DFT results

When Sr2InO3F in P4/nmm (on the lattice of Ba2InO3F) is calculated with hybrid DFT (HSE06), the mean distance to the nearest neighbour is 2.304 Å and the mean distance from the Sr site to its first shell of neighbours is 2.596 Å.
When tetragonal Zn$_{3}$CdTe$_{4}$ in P$\bar{4}$m2 (ε$_{biax}$ = +1.6% in the (001) plane, all other strains zero) is calculated with DFT (r2SCAN), the mean distance to the nearest neighbour is 2.705 Å, the shortest distance from Cd to its first shell of neighbours is 2.839 Å and the longest distance from Cd to its first shell of neighbours is 2.839 Å.
We ran DFT-PBEsol on tetragonal LaAl$_{4}$ in I4/mmm (same cell size and shape as Mg$_{4}$La) and found that its mean distance to the nearest neighbour is 2.790 Å and its mean distance from the Al site to its 10 nearest neighbours is 3.214 Å.
When AgCuMgSnTe4 in I-4 (+2% uniaxial strain along [001], other dimensions held) is calculated with DFT (r2SCAN), the mean distance to the nearest neighbour is 2.679 Å, the shortest distance from Te to its first shell of neighbours is 2.595 Å and the longest distance from Te to its first shell of neighbours is 2.840 Å.
We ran r2SCAN+D3(BJ) on monoclinic GaAlSe$_{2}$ in Cm (same cell size and shape as AlGaTe$_{2}$) and found that its mean distance to the nearest neighbour is 2.482 Å and its mean distance from the Se site to its 3 nearest neighbours is 2.539 Å.
When trigonal SnTiS$_{4}$ in P3m1 (ε$_{biax}$ = -3% in the (0001) plane, all other strains zero) is calculated with r2SCAN+D3(BJ), the mean distance to the nearest neighbour is 2.465 Å, the shortest distance from S to its first shell of neighbours is 2.420 Å and the longest distance from S to its first shell of neighbours is 2.510 Å.
We ran DFT (r2SCAN) on rhombohedral KN$_{3}$ in R$\bar{3}$m (+6.75% shear, axes [1$\bar{1}$00] and [11$\bar{2}$0]) and found that its mean distance to the nearest neighbour is 1.593 Å, its shortest distance from K to its first shell of neighbours is 2.845 Å and its longest distance from K to its first shell of neighbours is 2.870 Å.
We ran DFT (r2SCAN) on cubic In$_{6}$Ti in Fm$\bar{3}$m (same cell size and shape as ZrIn$_{6}$) and found that its mean distance to the nearest neighbour is 3.149 Å and its mean distance from the Ti site to its 12 nearest neighbours is 3.149 Å.
When tetragonal Ni$_{4}$Sr$_{3}$BaSi$_{4}$ in I4mm (ε$_{biax}$ = +2.25% in the (100) plane, all other strains zero) is calculated with DFT (r2SCAN), the mean distance to the nearest neighbour is 2.611 Å, the shortest distance from Ni to its first shell of neighbours is 2.282 Å and the longest distance from Ni to its first shell of neighbours is 2.295 Å.
When tetragonal ZnMgO$_{2}$ in P$\bar{4}$m2 (+2% [001] uniaxial strain, lateral dimensions fixed) is calculated with DFT (r2SCAN), the mean distance to the nearest neighbour is 1.980 Å, the shortest distance from Mg to its first shell of neighbours is 1.975 Å and the longest distance from Mg to its first shell of neighbours is 1.975 Å.
We ran DFT (r2SCAN) on tetragonal GaZr$_{2}$Sb$_{3}$ in P$\bar{4}$m2 (+3.6% shear, axes [100] and [001]) and found that its mean distance to the nearest neighbour is 2.908 Å, its shortest distance from Sb to its first shell of neighbours is 2.777 Å and its longest distance from Sb to its first shell of neighbours is 3.537 Å.
When tetragonal Mg$_{2}$SrSi$_{2}$ in I4/mmm (same cell size and shape as BaMg$_{2}$Si$_{2}$) is calculated with DFT (r2SCAN), the mean distance to the nearest neighbour is 2.795 Å and the mean distance from the Sr site to its 16 nearest neighbours is 3.557 Å.
We ran DFT (r2SCAN) on SrCuZn2Sn in Imm2 (on the lattice of SrAuZn2Sn) and found that its mean distance to the nearest neighbour is 2.750 Å and its mean distance from the Cu site to its 5 nearest neighbours is 2.626 Å.
When rhombohedral Bi$_{4}$Rh$_{4}$Se$_{3}$S in R3 (+1.6% [11$\bar{2}$0] uniaxial strain, lateral dimensions fixed) is calculated with DFT (r2SCAN), the mean distance to the nearest neighbour is 2.590 Å, the shortest distance from Se to its first shell of neighbours is 2.555 Å and the longest distance from Se to its first shell of neighbours is 2.759 Å.
We ran DFT (r2SCAN) on orthorhombic ZnHg$_{3}$S$_{2}$Te$_{2}$ in Pmm2 (same cell size and shape as Cd$_{3}$ZnS$_{2}$Te$_{2}$) and found that its mean distance to the nearest neighbour is 2.599 Å and its mean distance from the Hg site to its 4 nearest neighbours is 2.688 Å.
We ran DFT (r2SCAN) on Mg2ZnO3 in Immm (+2.4% shear strain between [010] and [100]) and found that its mean distance to the nearest neighbour is 2.096 Å, its shortest distance from O to its first shell of neighbours is 2.090 Å and its longest distance from O to its first shell of neighbours is 2.141 Å.